Computed values

| Crystal | Space group | System | Method | Remark | Highest phonon wavenumber at q = 0 (without LO–TO splitting) [cm^-1] |
|---|---|---|---|---|---|
| TiZrMo2Si2 | I4mm, #107 | lattice fixed to that of TiZrTa2Si2 | MACE-MPA-0 (machine-learned potential) | without LO-TO splitting | 306 |
| AgGaSe2O8 | C2/m, #12 | - | PBEsol | without LO-TO splitting | 915 |
| ordered MgSe0.6Te0.4 | R3m, #160 | - | r2SCAN | without LO-TO splitting | 327 |
| Na2SnZrS4 | P2/m | - | PET-OMAD-S (machine-learned potential) | without LO-TO splitting | 291 |
| Sn3S3Se2Te | P3m1, #156 | - | r2SCAN+rVV10 | without LO-TO splitting | 331 |
| SiSn | P3m1 | - | HSE06 | without LO-TO splitting | 358 |
| MgB2GeO6 | R-3, #148 | under biaxial strain of +3% in the (11-20) plane | r2SCAN | without LO-TO splitting | 1239 |
| CaSiF6 | R-3, #148 | - | PET-MAD-S 1.6 (machine-learned potential) | without LO-TO splitting | 706 |
| KNaBa2Br6 | R3, #146 | ε_biax = +1.5% in the (0001) plane, all other strains zero | PBEsol | without LO-TO splitting | 128 |
| Zn2PBr | I-42d, #122 | [001] axis strained uniaxially by -1.5% | PBEsol | without LO-TO splitting | 409 |
| Ti4TaV3Mn2 | Amm2, #38 | [100] axis strained uniaxially by +3% | PBEsol | without LO-TO splitting | 312 |
| TaNbAsP | Pc | - | PBEsol | without LO-TO splitting | 381 |
| Hf2IrCu | Fm-3m, #225 | lattice fixed to that of Hf2FeCu | PET-OMat-S (machine-learned potential) | without LO-TO splitting | 160 |
| MgCd2S3 | Immm | +1.5% shear strain between [010] and [001] | r2SCAN | without LO-TO splitting | 262 |
| In7Sn2 | P-31m | +1.6% biaxial strain in the (11-20) plane, other dimensions held | PBEsol | without LO-TO splitting | 95 |
| AgGaTe2 | I-42d, #122 | - | PET-OMat-S (machine-learned potential) | without LO-TO splitting | 190 |
| SrGaAlTe4 | P4/nbm, #125 | - | r2SCAN+D3(BJ) | without LO-TO splitting | 342 |
| KNaAsH | P3m1, #156 | lattice fixed to that of KNaPH | vdW-DF2 | without LO-TO splitting | 1825 |
| TbY2Si6 | R-3m | - | PET-OMat-S (machine-learned potential) | not the ground state; without LO-TO splitting | 400 |
| InAl3Ga3P4Sb3 | Cm | +3% biaxial strain in the (001) plane, other dimensions held | r2SCAN | without LO-TO splitting | 389 |
| Sn3S2Se4 | P-3m1, #164 | under biaxial strain of +1.5% in the (0001) plane | r2SCAN+D3(BJ) | without LO-TO splitting | 317 |
| Pb2SnS2Se | P3m1, #156 | - | PBEsol | without LO-TO splitting | 229 |
| beta-Bi2Ti4O11 | - | under biaxial strain of +2% in the (001) plane | HSE06 | without LO-TO splitting | 912 |
| Hg3SSe2 | P31m, #157 | - | PET-MAD-S 1.6 (machine-learned potential) | without LO-TO splitting | 247 |